Simulation summary

[r²SCAN+U shifted to the HSE06 gap] (NH4)2NaFeF6 in Fm-3m: energy at which direct absorption first reaches 10 per micrometre = 6.46 eV, α at 589 nm (direct transitions only) = 0.00 per μm, theoretical maximum power conversion efficiency of a 0.5 μm thick solar cell from direct absorption = 0.0 %
[r²SCAN+U] La18Ni12O41 in Cm: me* = 1.10 m0
[DFT (r2SCAN)] Pd5 Pt6 Ti1 in Immm: Ti 3d contribution to N(EF) in states per eV per Ti atom = 0.39, Pd 4d contribution to N(EF) in states per eV per Pd atom = 1.14, Pt 5d contribution to N(EF) in states per eV per Pt atom = 1.17
[r²SCAN+rVV10] N1 Sb1 Se1 in P2_1/c: volume = 33.2 A^3/atom